DFT results

Task: estimate the PET-OMat-S (machine-learned potential) result for Sn$_{4}$Cu$_{2}$Ni [C2/m] (-1% uniaxial deformation along [001]) (remark: without LO-TO splitting).
Answer: highest zone-center phonon frequency 224 cm⁻¹

Task: estimate the DFT (PBEsol) result for SnNiLuLi [F$\bar{4}$3m] (+2% isotropic strain within the (001) plane) (remark: without LO-TO splitting).
Answer: highest zone-center phonon frequency 376 cm⁻¹

Q: What does rVV10 give for Sn$_{2}$TiSe$_{6}$ [C2/m] (same cell size and shape as ZrSn$_{2}$Se$_{6}$) (remark: without LO-TO splitting)?
A: The highest zone-center phonon frequency is 234 cm⁻¹.

Task: estimate the PBEsol+U result for ordered Mg$_{0.5}$Cd$_{0.25}$Zn$_{0.25}$Se [P$\bar{4}$2m] (same cell size and shape as Mg$_{2}$CdZnS$_{4}$) (remark: without LO-TO splitting).
Answer: highest zone-center phonon frequency 366 cm⁻¹